First-principles data

## Cu₃AsSe₃S in R3m, No. 160, under an applied pressure of 4 GPa
PET-MAD-S 1.6 (machine-learned potential) results
remark: without LO-TO splitting
ω_max(Γ): 321 cm-1

## Sn₄CuPd₂ in R-3m, No. 166, under +3.6% shear between [0001] and [1-100]
r2SCAN+SOC results
density of electronic states g(E) within roughly 0.2 eV on either side of the Fermi level: 0.351 states/eV per atom

## Na3Ba3AsSb2 in P-62m
RS-DDH results
theoretical min. direct gap: 1.302 eV

## ScBiS in P4/nmm
DFT (r2SCAN) results
remark: doubtful
lowest zone-center optical phonon frequency (negative if imaginary): -109.7 cm-1

## Ga₂BaAs₂O₇ in R32, No. 155
MACE-MPA-0 (machine-learned potential) results
ΔHf: -2.0 eV atom⁻¹

## BiNb₃TaN₃ in Cm, No. 8
hybrid DFT (HSE06) results
theoretical bandgap: 0.0 eV

## In₂SrBa₂ in P-3m1, No. 164
DFT (LDA) results
ΔHf: -0.4 eV atom⁻¹

## CdCaAsH in P6₃mc, No. 186, +1.5% axial strain in the [11-20] direction
B1WC results
theoretical bandgap: 1.9 eV